WMoS2Se2 in C2/m, sheet, 2 layers / rVV10 / VBM depth below vacuum 5.9 eV
In₂Ga₂BAs₅ in R3m, no. 160, (112̄0) slab, film 8.0 angstroms in thickness / r2SCAN+D3(BJ) / VBM depth below vacuum 5.1 eV